Task: estimate the RPBE result for CdHg2S3 (Imm2).
Answer: mean atomic volume 27 Å³/atom

Task: estimate the revTPSS result for Au2 Tl1 Y1 (Fm-3m).
Answer: calculated band-gap energy 0.0 eV

Task: estimate the SevenNet-0 (machine-learned potential) result for La2 Lu1 O9 Y3 (Cm) (remark: without LO-TO splitting).
Answer: top zone-centre optical mode 572 cm^-1

Task: estimate the RPBE result for CsCl-type MnPd (remark: not the ground state; doubtful).
Answer: average band velocity magnitude at EF 5.221 10⁵ m/s

Q: What does HSE03 give for an ultrathin sheet of Mo2 S3 Se1 (remark: doubtful)?
A: The CBM depth below vacuum is 4.2 eV.

Q: What does r2SCAN give for Sc2CO (R-3m)?
A: The density of electronic states g(E) within roughly 0.2 eV on either side of the Fermi level is 0.032 states/eV per atom.

Task: estimate the r2SCAN result for Hf1 O8 Ti1 Zr2 (C222) (-1.6% [001] uniaxial strain).
Answer: mean atomic volume 13 Å³/atom

Q: What does rev-vdW-DF2 give for SnGeO2 (P4/nmm) (+1% uniaxial strain along [110])?
A: The calculated minimum direct band gap is 1.944 eV.